{"formula": "V_O defect in the interface region of a-Al2O3 on a-SiO2", "case": "3-coordinated site (all Al) in amorphous Al2O3, 2.1 Å away from interface 2", "xc": "HSE06", "remark": "one site in one model; includes a wider rearrangement of the stack; not converged with the cell's size; a lower structure may be missing; this method missed its lab check", "transition level above valence band of amorphous Al2O3 (+2/0) [eV]": 3.10, "transition level below conduction band of amorphous Al2O3 (+2/0) [eV]": 2.34, "transition level above valence band of amorphous SiO2 (+2/0) [eV]": 3.59, "transition level below conduction band of amorphous SiO2 (+2/0) [eV]": 3.88}